Simulation summary

Calculations on the (001) surface of HfTiGe (space group I4/mmm) (7.4 Å film) with r²SCAN yield a surface energy of 1.89 J/m2.
Calculations on the (100) surface of monoclinic RuCo₂Ni₂ (space group C2/m, no. 12) (7.2 Å thin film) with r²SCAN (remark: doubtful: it includes the strain energy of another functional's geometry) yield a surface energy of 2.48 J/m2.
With GGA-PBEsol, we obtain for the (112̄0) surface of rhombohedral Sc₄Ir₃Ag (space group R3̄m, no. 166) (9.1 Å thin film) a surface energy of 1.64 J/m2.
Calculations on the (112̄0) surface of rhombohedral In₅Te₂Se₂S (space group R3m, no. 160) (4.2 Å thin film) with HSE06 (remark: doubtful: it includes the strain energy of another functional's geometry) yield a surface energy of 0.08 J/m2.
With HSE12, we obtain for the (010) surface of orthorhombic PdAg₅ (space group Cmmm, no. 65) (12.0 Å thin film) (remark: doubtful: it includes the strain energy of another functional's geometry) a surface energy of 0.84 J/m2.
Calculations on the (010) surface of orthorhombic Ba₃Al₄ (space group Immm, no. 71) (12.7 Å thin film) with GGA-PBEsol yield a surface energy of 0.65 J/m2.
Calculations on the (110) surface of CoB (space group I41/amd) (4.1 Å film) with GGA-PBEsol yield a surface energy of 2.42 J/m2.
Calculations on the (100) surface of Zr2Sn (space group Pnma) (11.8 Å film) with WC (remark: doubtful: it includes the strain energy of another functional's geometry) yield a surface energy of 1.75 J/m2.
With HSE06, we obtain for the (110) surface of monoclinic Li₃SbO₄ (space group P2/c, no. 13) (7.6 Å thin film) a surface energy of 1.56 J/m2.
With r²SCAN, we obtain for the (110) surface of tetragonal Ni₃Cu (space group P4/mmm, no. 123) (3.5 Å thin film) a surface energy of 2.34 J/m2.
Calculations on the (101) surface of tetragonal Ti₅GaSb₂ (space group I4/mcm, no. 140) (6.9 Å thin film) with PET-OMat-S (machine-learned potential) yield a surface energy of 1.45 J/m2.
With SevenNet-0 (machine-learned potential), we obtain for the (001) surface of Y2Hf2N3 (space group C2/m) (16.4 Å film) a surface energy of 0.93 J/m2.